{"compound": "Zn2PBr", "space_group": "R3m", "system": "+2% biaxial strain parallel to (0001), zero out-of-plane strain", "method": "PET-MAD-S 1.6+D3(BJ) (machine-learned potential)", "lowest zone-center optical phonon frequency (negative if imaginary) [cm⁻¹]": 57.24}
{"compound": "Ge3Sn", "space_group": "P2/m", "method": "PET-OMat-S (machine-learned potential)", "lowest zone-center optical phonon frequency (negative if imaginary) [cm⁻¹]": 37.47}
{"compound": "HfCo4Al8", "space_group": "I4/mmm", "method": "MACE-MPA-0 (machine-learned potential)", "lowest zone-center optical phonon frequency (negative if imaginary) [cm⁻¹]": 75.10}
{"compound": "ordered Ga0.5Al1.5O3", "space_group": "R3", "method": "PBEsol", "lowest zone-center optical phonon frequency (negative if imaginary) [cm⁻¹]": 213.5, "relative permittivity ε_r (electronic contribution, averaged over directions)": 3.519, "n_avg (long-wavelength limit, mean over directions)": 1.876, "extraordinary minus ordinary refractive index": -0.017}